| compound | space group | functional | inverse range of the dielectric screening [Å⁻¹] |
|---|---|---|---|
| Hg3Cs2Se4 | Ibam | a fit to the RPA's screening (on r²SCAN's bands) | 1.18 |
| NaKTeO3 | R3c | a fit to the RPA's screening (on r²SCAN's bands) | 1.32 |
| Hg2SiTe4 | I-4 | a fit to the RPA's screening (on r²SCAN's bands) | 1.16 |
| lead chloride iodide (PbICl) | Pnma | a fit to the RPA's screening (on r²SCAN's bands) | 1.21 |
| In2CdSiP4 | I-42m | a fit to the RPA's screening (on r²SCAN's bands) | 1.21 |
| Cs2Se3 | Cmc21 | a fit to the RPA's screening (on r²SCAN's bands) | 1.14 |
| potassium dichloroiodate (KICl2) | Pbca | a fit to the RPA's screening (on r²SCAN's bands) | 1.21 |
| CdSnSiO5 | C2/c | a fit to the RPA's screening (on r²SCAN's bands) | 1.42 |